First-principles data

Formula & System & Theory & Remark & Initial-state chemical shift of the O 1s binding energy from its mean in the defect-free film [eV] & Initial-state oxygen 1s core-electron binding energy minus that of the same atom without the defect [eV] \\
\hline
amorphous InGaZnO4 (cooled at 270 K/ps) & O atom (bonded to 1 In, 1 Ga and 2 Zn; 3.83 Å from the defect) at an O vacancy (charge +2; the missing O was bonded to 1 In and 2 Zn; nearest metals Zn at 1.9 Å, Zn at 2.3 Å, In at 2.4 Å, Zn at 3.3 Å and In at 3.3 Å) & DFT (r2SCAN) & not checked against measurements; a learned potential made the glass; without the cell's charged background, about 0.2 eV higher per unit of positive charge; with the core hole its sign may differ & -0.19 & -0.39 \\